According to r2SCAN, V_Ca in rhombohedral CaSi2 (#166) (remark: this method missed its lab check on diffusion in compounds) has an in-plane migration energy Em (⊥ c) of 1.22 eV and a sum of defect formation energy and basal-plane migration barrier, stoichiometric crystal at 300 °C of 2.21 eV. At the r2SCAN+rVV10 level, wurtzite GaN with Mg on 4.17% of the cation sites and Ge on 4.17% of the cation sites (stress-free, one quasi-random Ga44Mg2Ge2N48 cell) shows an average effective coordination number of Ga of 4.0, a mean bond length around Ga of 1.944 Å, an average effective coordination number of Mg of 4.0, a mean bond length around Mg of 2.036 Å, an average effective coordination number of Ge of 4.0 and a mean bond length around Ge of 1.878 Å.